Al3 As3 Ga2 P2 (Cm); GGA-PBEsol; calculated smallest valence-to-conduction band gap at the same k-point: 1.667 eV